[r²SCAN+rVV10] t-HfO₂ (110) slab in vacuum (P42/nmc, 6 cation layers), indexed on a 3.6 × 3.6 × 5.2 Å cell, with 2 NH3 taken up on each face per 26 Å² cell (remark: not checked against measurements): energy of the parent bulk crystal relative to the bulk monoclinic (P21/c) phase = 127.8 meV per cation
[r²SCAN+rVV10] free-standing ZrO₂ slab (parent phase: polar orthorhombic Pca21, orientation: (001), cation layers: 6), polar axis c, with 1 × (O added as a peroxide) on each face per 27 Å² cell, faces named by its polarization as cut (remark: not checked against measurements): energy of the parent bulk crystal relative to the bulk monoclinic (P21/c) phase = 34.8 meV per cation